Computed values

Formula; Space group; Case; Theory; E_surf [J/m2]
Al2 As2 In1 Sb1; Imm2; (100) face, 10.5 Å film; DFT-LDA; 0.71